At the r²SCAN level, the 119Sn Mössbauer spectrum of Ta12Sn3Sb in Pmmm shows an average Mössbauer isomer shift (IS) referenced to CaSnO3 or SnO2 of 1.25 mm/s.
According to r²SCAN, Sn2Mg6La in P4/mmm has a bare plasma frequency ωpl of 4.09 eV, a √⟨v_F²⟩ of 6.58 ×10⁵ m/s, a resistivity–mean free path product (ρλ) of 21.1 ×10⁻¹⁶ Ω m², a ħω_p,min of 3.87 eV, a Drude plasma energy (maximum over directions) of 4.51 eV and a ρλ product along the best axis of 18.0 ×10⁻¹⁶ Ω m².
According to r²SCAN, InAu5Pd4 in P-1 has a ρλ figure of merit along the worst transport axis of 15.6 ×10⁻¹⁶ Ω m².
At the r²SCAN level, Rh5Zr2MgB2 in P4/mbm shows a minimum Rh–B interatomic distance of 2.19 Å, a minimum Zr–B interatomic distance of 2.65 Å and a minimum Mg–Rh interatomic distance of 2.68 Å.